Compound & Symmetry & Case & Functional & Result \\
\hline
MoTlOCl4 & - & sheet & DFT (LDA) & maximum local spin moment 0.860 μ_B \\
triclinic Sn$_{3}$Ge$_{2}$Si$_{2}$ & P1 & neutral Sn vacancy (VSn) (next to 1 Ge and 3 Sn), 28 atoms/cell & DFT-HSE06 & theoretical ε(lowest unoccupied) − ε(highest occupied) 0.000 eV \\
Ca2RhZn3 & P63/mmc & (10-10) surface, 4.6 Å film & DFT-PBEsol & γ$_{surf}$ 0.9 J/m² \\
orthorhombic TlNa$_{3}$I$_{4}$ & Cmmm & - & DFT-PBEsol & K$_{0}$ 17 GPa \\
hexagonal Al$_{2}$Pt$_{4}$ScY & P-6m2 & neutral Al-on-Y antisite (AlY), 32 atoms/cell & DFT-r2SCAN & density of states N(E) averaged over approximately E$_{F}$ ± 0.4 eV 0.435 states/eV per atom \\
triclinic Zr$_{3}$Hf$_{3}$CN$_{3}$ & P1 & neutral Hf-on-Zr antisite (HfZr) (next to 2 C and 4 N), 30-atom supercell, elemental reference states & DFT-PBEsol & energy of formation 0.1 eV \\
cubic Te (tellurium) & Pm-3m & substitutional In impurity (InTe), 1-in-64 replacement & PBEsol+D3(BJ) & density of states N(E) averaged over approximately E$_{F}$ ± 0.4 eV 0.591 states/eV per atom \\
In5Te2Se2S & R3m & - & SevenNet-l3i5 (machine-learned potential) & lowest optical phonon frequency at Γ (imaginary shown as negative) 27.97 1/cm \\
tetragonal Mg$_{2}$BaAs$_{2}$ & I4/mmm & - & DFT-HSE06 & unit-cell edge length a 4.328 Å; c lattice constant 13.77 Å; mass per unit volume 4.323 g/cm^3; mean distance to the closest neighbouring atom 2.855 Å; shortest interatomic distance 2.672 Å \\
Mg2ZrTi & P4mm & (110) surface, 4.2 Å film & DFT-PBEsol & γ$_{surf}$ 1.3 J/m² \\
TiIrGe & P-62c & neutral Ir vacancy (10-fold site), 36-atom cell & TM & density of states N(E) averaged over approximately E$_{F}$ ± 0.4 eV 0.446 states/eV per atom \\
wolframite-type scandium tantalate & P2/c & Ir-on-Ta substitution (IrTa), 25% Ir doping & DFT (LDA) & net spin magnetisation per cell 2 μ_B; maximum local spin moment 1.036 μ_B \\